The reaction Ru(EtCp)2 → Ru(EtCp)* + EtCp* (Ru(EtCp)2 = bis(ethylcyclopentadienyl)ruthenium) at a full inhibitor layer of 1-octanethiol (bound by OctSH → C8H17S* + ½ H2; 6.1 per nm²), less one molecule per cell, on bare Cu(111) (1.48 nm² cell, gas at 10 Pa) was studied in transition-state theory on r2SCAN+rVV10 (remark: not checked against measurements; from a constrained structure, not a true saddle; the inhibitors move aside, over an unknown barrier; with estimated vibrations), where its log10 of the pre-exponential factor for the reaction from the adsorbed state in s⁻¹ at 250 °C equals 13.9 and its log k (base 10, k in s⁻¹) for the surface reaction from the adsorbed state at 250 °C equals -45.1.